First-principles data

With SevenNet-0 (machine-learned potential), we obtain for CsLaTl₂I₆ [R3] (on the lattice of RbLaTl2I6) (remark: without LO-TO splitting) a top optical phonon of 111 cm-1.
With HSE06 hybrid DFT, we obtain for GaB3P3Sb [Cm] an energy of formation of -0.15 eV/atom.
With r2SCAN meta-GGA, we obtain for Rh₂ZnIn [P4/mmm] (+2% biaxial strain in the (110) plane) (remark: without LO-TO splitting) a top optical phonon of 209 cm-1.
With DFT (PBEsol), we obtain for Rh₂CuIn₃ [Cmmm] a density of states within about 0.2 eV of the Fermi level of 0.439 states/eV per atom.
Calculations on In₂GaAs₂Sb [P3̄m1] (+3.38% shear strain between [0001] and [1-100]) with MN15-L yield a calculated band gap of 0.00 eV.
With rev-vdW-DF2, we obtain for AuAlS₂ [Pccm] a lowest optical phonon at the zone centre (negative if imaginary) of 44.79 cm⁻¹, a mean lattice thermal conductivity at 300 K of 7.697 W/(m K) and a mean lattice thermal conductivity at 300 K with a single isotope of each element of 7.742 W/(m K).
With r2SCAN meta-GGA, we obtain for RbNaZnSe₂ [I4̄m2] a mean electron mass of 0.22 m_e.
Calculations on Y₂RuPdZn [Imm2] with DFT (PBEsol) (remark: without LO-TO splitting) yield a top optical phonon of 229 cm-1.
With PET-OMat-S (machine-learned potential), we obtain for AgSiSb [R3m] a lowest optical phonon at the zone centre (negative if imaginary) of 60.13 cm⁻¹.
With r2SCAN meta-GGA, we obtain for Cs3AgO2 [Ibam] a mean electron mass of 0.70 m_e.
Calculations on K₂CdSnS₄ [I4̄2m] with DFT (PBEsol) yield an elastic Debye temperature of 223.4 K.
Calculations on Ti₂FeIr₂PdAl₂ [P4̄m2] with DFT-LDA yield a density of states within about 0.2 eV of the Fermi level of 0.536 states/eV per atom, a spin polarisation near the Fermi level of 33.71 % and a largest spin moment on one atom of 0.645 μB.